Crystal  Space group  Theory  Shear modulus [GPa]  E [GPa]  Poisson's ratio ν  Calculated density [g/cm³]  Inverse volume compressibility [GPa]  Universal anisotropy
Sr2AsN2  C2/m  DFT (r2SCAN)  16.1  41.7  0.29  3.98  30.6  7.5
Hg3ZnSe4  I-42m  r2SCAN+rVV10  15.5  42.7  0.37  7.51  55.5  1.2